Calculated properties

auricupride (Cu3Au); optB88-vdW; density of states N(E) averaged over approximately E_F ± 0.4 eV 0.284 states/eV per atom
tetragonal Mg3Sr4 in I4/mmm; LDA; C33 26.62 GPa; C44 16.47 GPa; VRH Poisson's ratio 0.262; polycrystalline longitudinal elastic wave velocity v_l 3.522 km/s; S-wave velocity of the polycrystalline material 1.999 km/s; Θ_D (elastic) 200.2 K
tetragonal Zn5NiTi2 in I4/mmm; HSE06; calculated band gap E_g 0.00 eV
orthorhombic Ti2ZrSiO8 in Cmmm, neutral silicon vacancy, 48-atom cell; r2SCAN; M_tot per cell 2 μB; maximum spin magnetic moment on a single atom 0.386 μB